Computed values

HSE06 hybrid DFT run on 2H-molybdenum ditelluride, Ag incorporated on the Mo sublattice, 1 in every 8 substituted (remark: doubtful) finished: net spin moment of the cell = 0.500 μB, largest spin moment on one atom = 0.648 μB
DFT (PBEsol) run on Mn2Cr3AlSe8 (R-3m), S substituting for Se (next to 3 Cr and 1 Mn), 1 in 16 finished: net spin moment of the cell = 38 μB, largest spin moment on one atom = 4.113 μB
r2SCAN meta-GGA run on In6NP4As (P3m1, No. 156), neutral missing P atom (site 1 of 4), 36-atom simulation cell (remark: doubtful) finished: net spin moment of the cell = 0.125 μB, largest spin moment on one atom = 0.017 μB
r2SCAN meta-GGA run on NaLaTi2O6 (R3), neutral Ti-on-La antisite, 40-atom cell finished: net spin moment of the cell = 1 μB, largest spin moment on one atom = 0.540 μB
DFT (PBEsol) run on K3NaFe2O8 (P-3m1, No. 164), Os incorporated on the Fe sublattice, 1 in every 4 substituted (remark: doubtful: the moment doesn't fit the electron count, so bands are partly filled on this k-mesh) finished: net spin moment of the cell = 7.352 μB, largest spin moment on one atom = 1.195 μB
AM05 run on ilmenite-type calcium stannate, Ru incorporated on the Sn sublattice, 1 in every 8 substituted finished: net spin moment of the cell = 1.999 μB, largest spin moment on one atom = 1.458 μB
rVV10 run on AsOF (P21/c, No. 14), Ge incorporated on the As sublattice, 1 in every 8 substituted finished: net spin moment of the cell = 1 μB, largest spin moment on one atom = 0.167 μB
HSE06 hybrid DFT run on Cs2AgVS4 (Fddd, No. 70), Sn incorporated on the vanadium sublattice, 1 in every 4 substituted (remark: doubtful) finished: net spin moment of the cell = 1 μB